Calculated properties

- SiGe9 [I-4m2]: r2SCAN0 calculated E_g (direct) 1.676 eV
- HfPtSe3Te [P3m1], (0001) plane strained biaxially by -0.75%: mTASK calculated E_g (direct) 1.367 eV
- ordered In0.8Ga0.2Sb [Imm2]: sX-LDA (remark: doubtful: the gap is so narrow that the bands may be crossed or inverted) calculated E_g (direct) 0.016 eV [lab value: In0.8Ga0.2Sb (alloy, F-43m): band gap = 0.23 eV (polycrystal, 300 K, electrical and optical)]
- ordered PbSe0.6Te0.4 [C2/m]: HISS+SOC calculated E_g (direct) 0.302 eV
- LiHg2GaTe4 [I-42m]: HSE06 hybrid DFT calculated E_g (direct) 1.213 eV, hole effective mass (harmonic mean over directions) 0.218 m₀
- SiC [P3m1], uniaxial [11-20] strain of +3%: HISS calculated E_g (direct) 4.391 eV, strain-induced change in total energy 14.27 meV per atom, axial stress under uniaxial loading (tensile positive) 14.75 GPa [lab value: unstrained SiC (3C, F-43m): smallest direct gap = 6.0 eV (298 K)]
- BaAg2S2 [P-3m1]: HSE06 hybrid DFT calculated E_g (direct) 2.064 eV
- Ba2Ag2S2Se [C2/m]: DSH calculated E_g (direct) 2.556 eV